DFT results

La3AsO7 (space group Cmcm) was studied in DFT-r2SCAN, where its hole mass (along c) equals 4.0 m_e, its hole mass (along b) equals 6.8 m_e and its hole mass (along a) equals 14 m_e. HfZn2Al3 (space group Cmmm) was studied in DFT-r2SCAN (remark: metallic, and in good metals electrons carry most of the heat), where its bulk over shear modulus equals 1.54, its longitudinal sound speed equals 5.40 km/s, its transverse sound speed equals 3.18 km/s, its mean sound speed equals 3.53 km/s, its Debye temperature equals 417 K and its minimum lattice thermal conductivity equals 1.0 W/(m K). Within r2SCAN+rVV10, Rb2AgSrI5 (space group Cmc21) is found to have a calculated least direct gap of 3.15 eV and a calculated band gap with spin-orbit coupling of 2.97 eV. Li2AgOsCl8 (space group P-1) was studied in r2SCAN+rVV10, where its hole mass (at 3° from c) equals 0.88 m_e, its hole mass (at 4° from the normal to the ac plane) equals 6.9 m_e and its hole mass (at 3° from a) equals 27 m_e. Within DFT-r2SCAN, CsS2AtO8 (space group C2/m) is found to have an electron density of states mass of 2.2 m_e, an effective density of conduction states at 300 K of 8e+19 per cm³, a distance to the next conduction band of 0.60 eV, a hole mass of 8.0 m_e, a hole density of states mass of 11 m_e and an effective density of valence states at 300 K of 9.5e+20 per cm³. Within DFT-r2SCAN, Cu2Ce2O2TeSe (space group P4mm) is found to have a volume of 19 Å³ per atom. Within r2SCAN shifted to the HSE06 gap, PuCd2K3O6 (space group C2/m) is found to have a refractive index at 589 nm (nearly perpendicular to the ab plane) of 1.89, a refractive index at 589 nm (at 5° from b) of 1.97 and a refractive index at 589 nm (at 8° from a) of 1.98. Within DFT-r2SCAN, Pt2Mg3Sr2 (space group C2/m) is found to have a bulk modulus of 50 GPa. Dy3O4Br (space group Cmcm) was studied in r2SCAN shifted to the HSE06 gap (remark: 4f levels left out), where its onset of direct absorption at 1 per μm equals 6.00 eV, its calculated onset above band gap equals 0.33 eV, its onset of direct absorption at 10 per μm equals 6.58 eV, its direct absorption at 589 nm equals 0.00 per μm and its efficiency of an ideal solar cell 0.5 μm thick by direct absorption equals 0.0 %. Within DFT-r2SCAN, Zn6NbHf2 (space group P6/mmm) is found to have a permittivity at 633 nm (ε1) of 3.6 and a permittivity at 633 nm (ε2) of 17. Within r2SCAN+rVV10, PaIn2HgBr6 (space group C2) is found to have a volume of 32 Å³ per atom. Within r2SCAN+U, Ti3CsF9 (space group C2/m) is found to have a volume of 16 Å³ per atom. Within DFT-r2SCAN, RuFeTaSc (space group F-43m) is found to have an electrons per atom (filled shells, Ru 4d) of 7.4 and a band centre from the Fermi level (filled shells, Ru 4d) of -2.96 eV. GaCo7 (space group Fm-3m) was studied in DFT-r2SCAN, where its calculated band gap equals 0.0 eV. PuAg2Cs2Te4 (space group C2/m) was studied in DFT-HSE06 (remark: HSE06 closes the semilocal gap, though in our runs on magnetic salts it nearly always widened so narrow a gap, so its electrons may have settled in another state), where its calculated band gap equals 0.0 eV. PaCr2LiO8 (space group I-4m2) was studied in DFT-r2SCAN, where its Neel temperature equals 18 K, its mean field temperature equals 23 K, its Curie Weiss temperature equals -12 K, its magnon bandwidth equals 7.6 meV, its fastest magnon speed equals 3.1 km/s and its slowest magnon speed equals 2.1 km/s. SnRh4Ti3 (space group Pmma) was studied in DFT-r2SCAN, where its magnetic moment equals 0.0 μB per atom. RbAg2ZnF5 (space group Immm) was studied in DFT-r2SCAN, where its mean Bader basin volume (Rb) equals 23.7 Å³, its mean Bader basin volume (Ag) equals 19.9 Å³, its mean Bader basin volume (Zn) equals 8.1 Å³ and its mean Bader basin volume (F) equals 13.0 Å³. Within r2SCAN+rVV10, Mg(H2PO2)2·6H2O (space group P42/nmc) is found to have a mean Bader charge (Mg) of 1.79 e, a mean Bader charge (H) of 0.34 e, a mean Bader charge (P) of 3.43 e and a mean Bader charge (O) of -1.41 e. OsMgSr2O6 (space group I4/m) was studied in DFT-r2SCAN, where its resistivity times mean free path along worst axis equals 31.8 ×10⁻¹⁶ Ω m² and its spin polarisation of current equals 100 %. Within DFT-r2SCAN, NbVFe4 (space group F-43m) (remark: metallic, and in good metals electrons carry most of the heat) is found to have a bulk over shear modulus of 1.72, a longitudinal sound speed of 5.67 km/s, a transverse sound speed of 3.24 km/s, a mean sound speed of 3.60 km/s, a Debye temperature of 456 K and a minimum lattice thermal conductivity of 1.2 W/(m K). Within DFT-r2SCAN, Pd4La4Sr (space group I4/m) is found to have a width of hyperbolic range of 0.00 eV and a mean interband ε2 from 800 to 2500 nm of 33. CrTeBr (space group P3m1) was studied in r2SCAN+rVV10, where its electron mass (in the ab plane) equals 1.2 m_e and its electron mass (along c) equals 1.1 m_e. orthorhombic KH2PO4 was studied in DFT-HSE06, where its calculated least direct gap equals 7.42 eV and its calculated band gap with spin-orbit coupling equals 7.42 eV. As measured, KH2PO4 (I-42d) has a band gap of 6.95 eV (298 K) and a band gap of 7.0 eV (298 K).